Computed values

β-copper iodide [P3̄m1], I-site Te, substituted fraction x = 1/18 / rVV10 / net spin moment of the cell: 0.991 μB / largest spin moment on one atom: 0.136 μB
Al₄SeS₃Cl₄ [P3m1] / LDA+SOC / calculated band gap: 3.36 eV
α-diniobium carbide [Pnma], Nb-site Pb (site 2 of 2), substituted fraction x = 1/16 / MACE-MPA-0 (machine-learned potential) / substitution energy: 3.55 eV
BaPd₆Sb₄ [P6̄m2], neutral Sb vacancy (6-fold site), supercell of 33 atoms / OFR2 / density of states within about 0.4 eV of the Fermi level: 0.499 states/eV per atom
A15 V3Ge [Pm-3n], As substituting for Ge, 1 in 8 / r2SCAN / lattice constant a: 4.733 Å / mean distance from the doped site to its 12 nearest neighbours: 2.638 Å / change in volume per atom: -0.202 %
CdSn₄Se₅ [I4/m], (100) slab, 9.3 Å thick layer / WC (remark: doubtful: it includes the strain energy of another functional's geometry) / surface energy: 0.44 J/m2
Ba₄LaO₅ [I4], (100) slab, 17.1 Å thick layer / PBEsol / density of states within about 0.2 eV of the Fermi level: 0.255 states/eV per atom
Au₅Cu₃ [Cmmm], Au-site Cd (site 1 of 3), substituted fraction x = 1/20 / r²SCAN+rVV10 / density of states within about 0.4 eV of the Fermi level: 0.275 states/eV per atom
K2NiO2 [I4/mmm], (110) surface, 5.5 Å film / HSE06 / mean distance to the nearest neighbour: 2.085 Å / distance between the film's outermost nuclei: 2.795 Å / shortest distance between two atoms: 1.692 Å
Mg3Ta6O11 [P-3m1], P substituting for O (next to 4 Ta), 1 in 22 / HSE06 (remark: doubtful: it includes the strain energy of another functional's geometry) / substitution energy: 6.76 eV
NiPdIr4Si4 [C2/m] / r2SCAN / volume: 13.9 Å³/atom
NiAuSn₃ [P2₁/c], (001) slab, 8.4 Å thick layer / LDA / density of states within about 0.2 eV of the Fermi level: 0.372 states/eV per atom
Hf2Ru6C [Fm-3m] / HSE06 / density of states within about 0.2 eV of the Fermi level: 0.492 states/eV per atom
Ta₄GaC₃ [P6₃/mmc] / vdW-DF-C09 / density of states within about 0.4 eV of the Fermi level: 0.293 states/eV per atom
Ca₂LaBiO₆ [R3̄], (112̄0) slab, 6.0 Å thick layer / HISS+SOC / calculated smallest direct gap: 3.723 eV
NaRuBi₂O₆ [P2₁/c], (001) slab, 8.0 Å thick layer / r2SCAN (remark: not the ground state) / ionization energy: 4.57 eV